Formula  Symmetry  Case  Theory  Remark  Result
HF-facilitated reaction of water with Si(SiH3)2(OH)-SiH3 (a silicon cluster model) that breaks the Si–Si bond in aqueous solution  -  3 additional explicit water molecules, 1 M etchant, associative mechanism  ωB97M-V/SMD//B3LYP-D4  this method missed its lab check  electronic complexation energy (reactant complex minus separated reactants) -33.0 kJ mol⁻¹; electronic energy of the first transition structure (Si–O formation accompanied by H transfer) measured from the reactants at infinite separation 50.9 kJ mol⁻¹; relative electronic energy of the adduct intermediate (separated reactants set to zero) 39.1 kJ mol⁻¹; electronic energy of the second transition state relative to the separated reactants (Si-Si breaks and 2 H transfers) 66.2 kJ/mol; electronic energy of the post-reaction complex with respect to the separated reactants -111.4 kJ mol⁻¹
Mo  Im-3m  step along [1-11] on the (110) surface, unreconstructed, one layer high, from the vicinal (4 3 -1) surface with terraces 8.9 Å wide  LDA on rescaled PBEsol geometries  such dipoles came out smaller than the few measured ones  electric dipole moment of one repeat length of step (positive for work function change ΔΦ < 0) 0.154 D